Calculated properties

BaCu$_5$In (space group I$\bar{4}$m2) by r²SCAN -> permittivity at 633 nm (ε1) -11, permittivity at 633 nm (ε2) 12